Computed values

[AM05] B2 PdIn, Ca incorporated on the In sublattice, site fraction 1/16: electronic density of states near the Fermi level (within about 0.4 eV) = 0.365 states/eV per atom
[r2SCAN meta-GGA] Pd₂AuAgSn₄ (P2/m), neutral Au antisite on the Pd site (next to 2 Au and 6 Sn), 32 atoms per supercell: electronic density of states near the Fermi level (within about 0.4 eV) = 0.335 states/eV per atom
[r2SCAN+rVV10] Zr₃TaCr₈ (Cm): electronic density of states near the Fermi level (within about 0.4 eV) = 0.634 states/eV per atom
[HISS] LaPdAl₁₁ (C2/m): electronic density of states near the Fermi level (within about 0.4 eV) = 0.358 states/eV per atom
[mBEEF] L12 TiIr₃ (Pm3̄m): electronic density of states near the Fermi level (within about 0.4 eV) = 0.675 states/eV per atom
[DFT-LDA] Ti₅In₂N₃ (R3̄m), Pb incorporated on the In sublattice, site fraction 1/8: electronic density of states near the Fermi level (within about 0.4 eV) = 0.543 states/eV per atom
[r2SCAN meta-GGA] HfTiTaPd (P4mm): electronic density of states near the Fermi level (within about 0.4 eV) = 0.867 states/eV per atom
[HSE06 hybrid DFT] HfZrTi₂N₄ (R3̄m): electronic density of states near the Fermi level (within about 0.4 eV) = 0.318 states/eV per atom
[r2SCAN meta-GGA] CoPt₂Ni₂ (I4mm), neutral Pt antisite on the Co site, 25 atoms per supercell: electronic density of states near the Fermi level (within about 0.4 eV) = 0.971 states/eV per atom, spin polarisation of the electronic states near the Fermi level = -62.00 %, total magnetic moment per cell = 20.1 Bohr magnetons, highest spin magnetic moment among all atomic sites = 2.103 Bohr magnetons
[HISS] Ti3Pt (Pm-3n), Mo substituting for Pt, 1 in 8: electronic density of states near the Fermi level (within about 0.4 eV) = 0.832 states/eV per atom
[DFT-LDA] MnCo2Ge (Fm-3m), Ir substituting for Mn, 25% Ir: electronic density of states near the Fermi level (within about 0.4 eV) = 0.736 states/eV per atom, spin polarisation of the electronic states near the Fermi level = -13.03 %, total magnetic moment per cell = 18.2 Bohr magnetons, highest spin magnetic moment among all atomic sites = 2.943 Bohr magnetons
[HSE06 hybrid DFT] YMo₆Se₈ (R3̄), P incorporated on the Se sublattice (next to 3 Mo and 1 Y), site fraction 1/16: electronic density of states near the Fermi level (within about 0.4 eV) = 0.251 states/eV per atom